Simulation summary

t-ZrO₂ (112) slab in vacuum (P42/nmc, 8 cation layers), ε∥ = -3% (biaxial), both faces clean, (hkl) in the 3.6 × 3.6 × 5.2 Å setting | r²SCAN+rVV10 (remark: not checked against measurements) | bulk energy change from the unstrained monoclinic (P21/c) phase to the parent crystal at the slab's strain 124.7 meV per cation
a free-standing (001) film of 6 cation layers cut from polar orthorhombic (Pca21) HfO2, polar axis c, at -1.5% biaxial strain, bare, faces named by its polarization as cut | PBEsol on r²SCAN+rVV10 geometries (remark: not checked against measurements) | bulk energy change from the unstrained monoclinic (P21/c) phase to the parent crystal at the slab's strain 84.0 meV per cation